Computed values

Calculations on CrAl3Zn2O8 (space group R-3m) with r2SCAN yield a formation energy from the elements of -2.75 eV per atom. Calculations on HfMoSb4 (space group Cm) with r2SCAN+rVV10 yield a calculated energy gap of 0.00 eV. With r2SCAN, we obtain for Pt5Co4 (space group I4/mmm) a net spin moment of 1.12 μ_B/atom. Calculations on ZnHg2CaTe4 (space group I-4) with r2SCAN+rVV10 yield a crystal density of 6.03 g cm⁻³, an energy relative to the most stable decomposition products of 127 meV atom⁻¹ and a cohesive energy of 2.49 eV per atom.